Calculated properties

## 180° domain boundary on (21-30) in wurtzite BN, IDB* with kinks 2.5 u.c. apart, migration step = shift of the existing kinks, -2% biaxial strain ⊥ c
r²SCAN+rVV10 results
remark: not checked against measurements
domain-wall energy: 1023.2 mJ/m²
Ea for one-step motion of the whole domain wall, per unit area: 655.5 mJ/m²
electric field that suppresses the barrier to collective motion of the entire domain wall at 0 K: 63 MV/cm
polarization change across the domain wall: 440.2 μC cm⁻²

## 180° domain wall of (010) orientation in Hf₀.₅Zr₀.₅O₂ in its polar orthorhombic Pca2_1 structure, with the tetragonal pattern kept and the polar layers in register, cations ordered in planes that alternate along c, at +1% biaxial strain across the polar axis
HSE06 on r²SCAN+rVV10 geometries results
remark: not checked against measurements
domain-wall energy: 273.7 mJ/m²
rigid-wall hopping barrier for one step, O staying in its cation tetrahedron: 60.9 mJ/m²

## 180° domain boundary on (31-40) in wurtzite SiC, IDB* with kinks 3.5 u.c. apart, migration step = shift of the existing kinks, +4% biaxial strain ⊥ c
GGA-PBEsol results
remark: not checked against measurements
domain-wall energy: 419.2 mJ/m²
Ea for one-step motion of the whole domain wall, per unit area: 218.0 mJ/m²
polarization change across the domain wall: 351.0 μC cm⁻²

## the 180° domain wall on (11-20) in wurtzite MgTe, the armchair inversion boundary, at -3% biaxial strain across the polar axis
HSE06 on r²SCAN+rVV10 geometries results
remark: not checked against measurements
domain-wall energy: 95.3 mJ/m²
Ea for one-step motion of the whole domain wall, per unit area: 103.9 mJ/m²

## 180° domain wall of (010) orientation in Zr₀.₉₂₉Si₀.₀₇₁O₂ in its polar orthorhombic Pca2_1 structure, inverted tetragonal order, polar layers lined up across the wall, wall region of Pbca type, single disorder realization, 168 sites
LDA on r²SCAN+rVV10 geometries results
remark: not checked against measurements
domain-wall energy: 12 mJ/m²

## 180° domain boundary on (11-20) in wurtzite ZnO, (11-20) armchair IDB, εxx = εyy = -3% with z ∥ c
HSE06 on r²SCAN+rVV10 geometries results
remark: not checked against measurements
domain-wall energy: 196.6 mJ/m²
Ea for one-step motion of the whole domain wall, per unit area: 187.6 mJ/m²

## 180° domain boundary on (10-10) in wurtzite AlN, zigzag polarity-inversion boundary (IDB*), +5% strain along both axes perpendicular to the polar axis
HSE06 on r²SCAN+rVV10 geometries results
remark: not checked against measurements
domain-wall energy: 190.4 mJ/m²
Ea for one-step motion of the whole domain wall, per unit area: 293.3 mJ/m²

## 180° domain wall of (010) orientation in HfO₂ in its polar orthorhombic Pca2_1 structure, wall preserving the tetragonal pattern but offsetting the polar layers by half a cell, Δa/a = -1.5% and Δb/b = 0% at right angles to the polar axis
r²SCAN results
remark: not checked against measurements
domain-wall energy: 385.1 mJ/m²
rigid-wall hopping barrier for one step, O staying in its cation tetrahedron: 113.4 mJ/m²
polarisation change across the wall, with oxygen remaining in its cation tetrahedron: 109.4 μC cm⁻²

## the 180° domain wall on (21-30) in wurtzite GaN, an IDB* with a kink every 2½ cells, whose step moves those kinks, at -1% biaxial strain across the polar axis
GGA-PBEsol results
remark: not checked against measurements
domain-wall energy: 386.2 mJ/m²
Ea for one-step motion of the whole domain wall, per unit area: 217.7 mJ/m²
polarization change across the domain wall: 275.6 μC cm⁻²

## 180° domain boundary on (10-10) in wurtzite Al₀.₈₃₃Ga₀.₁₆₇N, IDB*-type inversion domain wall (zigzag), one random occupation of a 216-site cell
LDA on r²SCAN+rVV10 geometries results
remark: not checked against measurements
domain-wall energy: 281 mJ/m²
mean barrier for sideways motion of the flat domain wall by one step: 545 mJ/m²

## 180° domain wall of (010) orientation in ZrO₂ in its polar orthorhombic Pca2_1 structure, -2% biaxial strain across the polar axis, wall with polar layers in register and the tetragonal pattern reversed (locally Pbca)
GGA-PBEsol results
remark: not checked against measurements
domain-wall energy: -51.2 mJ/m²
energy barrier for rigid translation of the entire wall by one step, O crossing the cation plane: 159.8 mJ/m²
change in P across the wall, with O moving through the cation plane: 129.4 μC cm⁻²

## 180° domain boundary on (11-20) in wurtzite Zn₀.₉₁₇Cd₀.₀₈₃O, armchair-type inversion domain boundary, one disorder realization with 240 sites
HSE06 on r²SCAN+rVV10 geometries results
remark: not checked against measurements
domain-wall energy: 156 mJ/m²
mean barrier for sideways motion of the flat domain wall by one step: 129 mJ/m²

## 180° domain boundary on (10-10) in wurtzite Al₀.₈₃₃Gd₀.₁₆₇N, IDB*-type inversion domain wall (zigzag), one random occupation of a 216-site cell
PBEsol on r²SCAN+rVV10 geometries results
remark: not checked against measurements
domain-wall energy: 182 mJ/m²
mean barrier for sideways motion of the flat domain wall by one step: 460 mJ/m²

## 180° domain boundary on (11-20) in wurtzite CuI, (11-20) armchair IDB, εxx = εyy = +3% with z ∥ c
HSE06 on r²SCAN+rVV10 geometries results
remark: not checked against measurements
domain-wall energy: 79 mJ/m²
Ea for one-step motion of the whole domain wall, per unit area: 25.3 mJ/m²

## 180° domain boundary on (10-10) in wurtzite Zn₀.₇₅₀Cd₀.₂₅₀O, IDB*-type inversion domain wall (zigzag), one random occupation of a 216-site cell
HSE06 on r²SCAN+rVV10 geometries results
remark: not checked against measurements
domain-wall energy: 116 mJ/m²
mean barrier for sideways motion of the flat domain wall by one step: 213 mJ/m²

## 180° domain boundary on (11-20) in wurtzite Al₀.₅₀₀Mg₀.₂₅₀Hf₀.₂₅₀N, armchair-type inversion domain boundary, one disorder realization with 240 sites
PBEsol on r²SCAN+rVV10 geometries results
remark: not checked against measurements
domain-wall energy: 192 mJ/m²
mean barrier for sideways motion of the flat domain wall by one step: 98 mJ/m²